Within HSE06 on r²SCAN geometries, an O atom (bonded to 3 In; 3.65 Å from the defect) at an O vacancy (charge +2; the missing O was bonded to 4 In; nearest metals In at 2.0 Å, In at 2.6 Å, In at 2.6 Å, In at 2.7 Å and In at 3.6 Å) in amorphous In-Ga-Zn oxide (In:Ga:Zn = 4:1:1) (remark: such values missed their lab check; a learned potential made the glass; includes a lasting rearrangement of the glass) is found to have a ¹⁷O quadrupolar coupling constant C_Q of 4.46 MHz.
Within ωB97X-D3(BJ), gaseous As(NHMe)3 (name: tris(methylamino)arsine) is found to have an E_ZPE of 4.483 eV.
Within r2SCAN, an In atom (bonded to 5 O at 2.11 to 2.16 Å) in amorphous In-Zn oxide (In:Zn = 2:1) (defect-free, quenched sample 5) (remark: such values missed their lab check, which had only other elements; a learned potential made the glass) is found to have a ¹¹⁵In C_Q of -179 MHz and a quadrupole asymmetry parameter η of 0.70.
Within ωB97M-V/SMD//B3LYP-D4 with no outer waters and a literature proton hydration energy, the aqueous equilibrium [Pt(C5H7O2)(H2O)2]⁺ ⇌ [Pt(C5H7O2)(OH)(H2O)] + H⁺ (ligand, in any protonation state: acetylacetonate) (remark: this method missed its lab check; the method's mean absolute error on like measurements is 4.1 log units; a structure keeps a stray imaginary mode) is found to have a −log₁₀ Ka (T = 25 °C) of 2.7 and a standard Gibbs free energy change for the reaction at 25 °C of 15.2 kJ mol⁻¹.
Within ωB97X-D3(BJ), the pre-reactive complex for gas-phase ligand exchange between SnCl2 and AlH(CH3)2 to form SnHCl and Al(CH3)2Cl (singlet state) is found to have an Al-Cl bond distance (bond that forms during the reaction) of 2.28 Å and an Al-Cl Mayer bond order (bond formed by the reaction) of 0.67.
a shorted capacitor of wurtzite ZnO (0001) between O-ended IrO2(101) electrodes (8 cation planes thick, rutile IrO2 strained to fit the film, abrupt single-domain model) was studied in r²SCAN+rVV10 (remark: the same calculation in HSE06 missed its lab check; sensitive to spin; a band edge is near the Fermi level in r2SCAN+rVV10, so carriers may spill into the film), where its electron Schottky barrier height with polarization pointing away from the interface equals 0.75 eV, its conduction-band offset from the electrode Fermi level (P toward the interface) equals -0.01 eV, its hole SBH at the interface on the tail side of the polarization vector equals 0.45 eV and its p-type Schottky barrier with polarisation pointing towards the interface equals 1.20 eV.
bulk SiGe (F-43m) in which 3.12% of the germanium sites are occupied by cadmium (impurity density 7.3×10²⁰ cm⁻³) (ordered alloy, neutral dopants in a periodic supercell, undoped r2SCAN lattice parameters, without SOC) was studied in r2SCAN (remark: the same calculation in HSE06 missed its lab check), where its optical effective mass m*_opt (undoped host, rigid bands, same hole concentration) equals 0.347 m0 and its unscreened plasma frequency ħω_p (rigid-band model of the undoped host, same hole density) equals 2.41 eV.
Within r2SCAN, the 48 Ga atoms in amorphous In-Ga oxide (In:Ga = 1:2) (defect-free, quenched sample 8) (remark: such values missed their lab check; a learned potential made the glass) is found to have an avg. ⁷¹Ga QCC magnitude (C_Q, all sites) of 16.9 MHz, a mean absolute ⁷¹Ga quadrupolar coupling constant C_Q over the 31 sites coordinated by 4 O atoms of 16.1 MHz and a mean absolute ⁷¹Ga quadrupolar coupling constant C_Q over the 15 sites coordinated by 5 O atoms of 18.8 MHz.
Within r²SCAN + a Boltzmann size-effect model, D1a Ni4W (J ∥ [001] on (100), single crystal, Fuchs-Sondheimer-type diffuse surfaces with p = 0) (remark: not checked against measurements; its bulk resistivity comes from a calculation that missed its lab check) is found to have a thin-film resistivity at 295 K and 5 nm thickness of 25.9 μΩ cm, a thin-film resistivity at 295 K and 10 nm thickness of 22.0 μΩ cm and a thin-film resistivity at 295 K and 20 nm thickness of 20.0 μΩ cm.
An N atom (bonded to 1 Al at 1.90 Å and 3 Ga at 1.95 to 1.97 Å; 3.9 Å from the defect's centre; 5.9 Å into the Al0.25Ga0.75N from the interface at the N face (000-1) of Al0.25Ga0.75N) at interstitial H (charge -1; 4.5 Å into the Al0.25Ga0.75N from the interface at the N face (000-1) of Al0.25Ga0.75N) in a stack of SiO2/Al0.25Ga0.75N stack with interfaces on the polar Al0.25Ga0.75N faces was studied in r²SCAN ΔSCF on HSE06 geometries (remark: atoms' shifts narrowly missed their lab check; one small model of the interface), where its ΔBE(N 1s) vs. the interior average of defect-free Al0.25Ga0.75N equals -0.29 eV.
a shorted capacitor of wurtzite Al0.67Sc0.33N (0001) between Rh(111) electrodes (8 cation planes thick, ordered alloy with zigzag chains of the rarer cation, fcc Rh strained to fit the film, abrupt single-domain model, polarized from bottom to top, with one N moved from the film's outermost layer into the electrode at the bottom interface, one per 83 Å², neutral cell) was studied in PBEsol with a finer k-mesh on r²SCAN+rVV10 geometries (remark: not checked against measurements), where its energy to remove that N from the film and insert it into the electrode equals 2.16 eV.
Within harmonic transition-state theory on RPBE//rev-vdW-DF2, H2O2* → OOH* + H* on acac-precovered Rh(111) (1.9 acac/nm²) (1.57 nm² cell, acac: acetylacetonate) (remark: an adsorbed state may be short-lived; only an estimate, as no saddle converged; may be too fast, as any rise to the separated fragments isn't counted; a reactant or product has no intact minimum; further bonds break past the saddle) is found to have a log10 of the forward rate coefficient in s⁻¹ at 200 °C of 6.3, a log10 of the forward rate coefficient in s⁻¹ at 300 °C of 7.5 and a log10 of the forward rate coefficient in s⁻¹ at 400 °C of 8.3.